DFT results

combined attack of H$_{3}$PO$_{4}$ and H$_{3}$O⁺ on a Si(OSiH$_{3}$)F$_{2}$-OSiH$_{3}$ cluster representing SiO$_{2}$ with Si–O bond rupture in aqueous medium, extra explicit H2O: 3, etchant: 1 mol/L, preassociated, mechanism: associative; ωB97M-V/SMD//B3LYP-D4 (remark: this method missed its lab check; in ωB97M-V/SMD it lies below a neighboring minimum, so is no barrier from that side); relative Gibbs energy of TS1 (Si-O formation, 25 °C, separated reactants taken as zero) 52.4 kJ mol⁻¹; free energy of the hydrogen-transfer transition state TS2 with respect to the isolated reactants at 25 °C 47.3 kJ mol⁻¹
OH⁻ attack on an InCl$_{2}$(H$_{2}$O)-SbH$_{2}$ cluster representing InSb with In–Sb bond rupture in aqueous medium, 3 additional explicit water molecules, 1 M etchant, hydrolysis; ωB97M-V/SMD//B3LYP-D4 (remark: this method missed its lab check; no saddle was found, so a constrained structure stands in for it; includes the metal's uptake of water; the metal may hold too few waters); Gibbs energy of the first transition state relative to the separated reactants (In-Sb breaks, 25 °C) 75.2 kJ/mol
Si-N hydrolysis of Si(NHSiH$_{3}$)(OSiH$_{3}$)(OH)-NHSiH$_{3}$ (SiON cluster model) by H2O(l), +3 explicit H2O, pure H2O, associative; PBE0-D3(BJ)/SMD//B3LYP-D4 (remark: this method missed its lab check; in ωB97M-V/SMD it lies below a neighboring minimum, so is no barrier from that side); G$_{rel}$ of the 1st TS (Si–O formation with 2-fold H transfer, 25 °C, separated reactants as reference) 77.5 kJ mol⁻¹; free energy of the hydrogen-transfer transition state TS2 with respect to the isolated reactants at 25 °C 75.2 kJ mol⁻¹; free energy of the third transition state (Si-N bond breaking) with respect to the isolated reactants at 25 °C 28.8 kJ mol⁻¹
hydrolytic Si–O scission by H$_{3}$O⁺(aq) in Si(OH)$_{3}$-OPO(OH)$_{2}$ (PSG cluster model), with 3 extra explicit water molecules and 1 M etchant, via an associative route; ωB97M-V/C-PCM//B3LYP-D4 (remark: this method missed its lab check; in ωB97M-V/SMD it lies below a neighboring minimum, so is no barrier from that side; probably too high, as the hydronium must stay beside the bond); relative Gibbs energy of TS1 (Si-O formation, 25 °C, separated reactants taken as zero) 45.6 kJ mol⁻¹; free energy of the hydrogen-transfer transition state TS2 with respect to the isolated reactants at 25 °C 56.5 kJ mol⁻¹; free energy of the third transition state (Si-O bond breaking) with respect to the isolated reactants at 25 °C 51.9 kJ mol⁻¹
aqueous cleavage of the Si-O bond of Si(OH)3-OH by water (helped by H3PO4), with 3 extra explicit water molecules and 1 M etchant, via an associative route; ωB97M-V/C-PCM//B3LYP-D4 (remark: this method missed its lab check; in ωB97M-V/SMD it lies below a neighboring minimum, so is no barrier from that side); G$_{rel}$ of the 1st TS (Si–O formation with 2-fold H transfer, 25 °C, separated reactants as reference) 94.0 kJ mol⁻¹; free energy of the hydrogen-transfer transition state TS2 with respect to the isolated reactants at 25 °C 92.1 kJ mol⁻¹; free energy of the third transition state (Si-O bond breaking) with respect to the isolated reactants at 25 °C 70.8 kJ mol⁻¹
the aqueous oxidation of the Si-Si bond of SiH(SiH3)(OH)-SiH3 (a cluster model of silicon) by peracetic acid, 3 further explicit waters, etchant at 1 mol/L, multistep oxidation; r²SCAN-D4/SMD//B3LYP-D4 (remark: this method missed its lab check; in ωB97M-V/SMD it lies below a neighboring minimum, so is no barrier from that side); G$_{rel}$ of the 1st TS (Si–O formation with 2-fold H transfer, 25 °C, separated reactants as reference) 60.0 kJ mol⁻¹
the aqueous cleavage of the Si-Cl bond of Si(SiH3)3-Cl (a cluster model of silicon after a halogen's etch) by water, 3 further explicit waters, in pure water, associative path; LC-ωPBE-D3(BJ)/SMD//B3LYP-D4 (remark: this method missed its lab check; no saddle was found, so a constrained structure stands in for it); relative Gibbs energy of TS1 (Si-O formation, 25 °C, separated reactants taken as zero) 25.4 kJ mol⁻¹
NH$_{3}$-assisted hydrolysis of the Ge–Si bond in the SiGe cluster model Ge(SiH$_{3}$)(OH)$_{2}$-SiH$_{3}$ in aqueous solution, with 3 extra explicit water molecules and 1 M etchant, via an associative route; r²SCAN-D4/SMD//B3LYP-D4 (remark: this method missed its lab check; in ωB97M-V/SMD it lies below a neighboring minimum, so is no barrier from that side); G(TS1) − G(separated reactants) for Ge–O bond formation with H transfer at 25 °C 36.2 kJ mol⁻¹